Simulation summary

r²SCAN+rVV10 gives the (100) face of Cs₂Se₄W (Pnma, orthorhombic) a surface energy γ of 0.24 J/m2.